First-principles data

Compound	Case	Functional	Remark	Stable charge with the Fermi level at the VBM of Si [e]	Stable charge with the Fermi level at the CBM of Si [e]
O vacancy with added 2 H near the interface of Hf0.5Zr0.5O2/SiO2 on Si(001)	interface 2, first SiO2/Hf0.5Zr0.5O2 contact, 0.1 Å inside a-Hf0.5Zr0.5O2	HSE06	one site in one model; shallow levels aren't counted; includes a wider rearrangement of the stack	2	0.00